Be2MgCl6 (No. 122) by r2SCAN → lattice thermal conductivity κa at 300 K from r2SCAN BTE calculations 1.26 W/m-K, component of the lattice thermal conductivity tensor along b at 300 K (DFT-r2SCAN, BTE) 1.26 W/m-K, lattice thermal conductivity κL in the c direction at 300 K from the phonon BTE with the r2SCAN functional 1.13 W/m-K, MFP below which phonons contribute 50% of κ_lat at 300 K (r²SCAN, BTE) 8.7 nm, κL (avg., isotopically pure, 300 K, r2SCAN-BTE) 1.23 W/m-K, Γ_4ph/Γ_total of heat-carrying phonons at 300 K (r2SCAN, BTE) 27.0 %
garnet-type Sm3Li3Te2O12 by r2SCAN → lattice thermal conductivity κa at 300 K from r2SCAN BTE calculations 6.30 W/m-K, component of the lattice thermal conductivity tensor along b at 300 K (DFT-r2SCAN, BTE) 6.30 W/m-K, lattice thermal conductivity κL in the c direction at 300 K from the phonon BTE with the r2SCAN functional 6.30 W/m-K, MFP below which phonons contribute 50% of κ_lat at 300 K (r²SCAN, BTE) 138.8 nm, κL (avg., isotopically pure, 300 K, r2SCAN-BTE) 6.86 W/m-K, Γ_4ph/Γ_total of heat-carrying phonons at 300 K (r2SCAN, BTE) 3.2 %
NaKS (No. 62) by r2SCAN → lattice thermal conductivity κa at 300 K from r2SCAN BTE calculations 1.86 W/m-K, component of the lattice thermal conductivity tensor along b at 300 K (DFT-r2SCAN, BTE) 2.35 W/m-K, lattice thermal conductivity κL in the c direction at 300 K from the phonon BTE with the r2SCAN functional 1.92 W/m-K, MFP below which phonons contribute 50% of κ_lat at 300 K (r²SCAN, BTE) 11.9 nm, κL (avg., isotopically pure, 300 K, r2SCAN-BTE) 2.05 W/m-K, Γ_4ph/Γ_total of heat-carrying phonons at 300 K (r2SCAN, BTE) 11.0 %
Bi2In2Na2Sb5As (No. 6) by r2SCAN → lattice thermal conductivity κa at 300 K from r2SCAN BTE calculations 0.75 W/m-K, component of the lattice thermal conductivity tensor along b at 300 K (DFT-r2SCAN, BTE) 1.68 W/m-K, lattice thermal conductivity κL in the c direction at 300 K from the phonon BTE with the r2SCAN functional 0.36 W/m-K, MFP below which phonons contribute 50% of κ_lat at 300 K (r²SCAN, BTE) 14.1 nm, κL (avg., isotopically pure, 300 K, r2SCAN-BTE) 0.94 W/m-K, Γ_4ph/Γ_total of heat-carrying phonons at 300 K (r2SCAN, BTE) 15.5 %
In7As5S3 (No. 8) by r2SCAN+rVV10 → lattice thermal conductivity κa at 300 K from r2SCAN BTE calculations 7.24 W/m-K, component of the lattice thermal conductivity tensor along b at 300 K (DFT-r2SCAN, BTE) 6.97 W/m-K, lattice thermal conductivity κL in the c direction at 300 K from the phonon BTE with the r2SCAN functional 4.84 W/m-K, MFP below which phonons contribute 50% of κ_lat at 300 K (r²SCAN, BTE) 152.9 nm, κL (avg., isotopically pure, 300 K, r2SCAN-BTE) 6.36 W/m-K, Γ_4ph/Γ_total of heat-carrying phonons at 300 K (r2SCAN, BTE) 13.6 %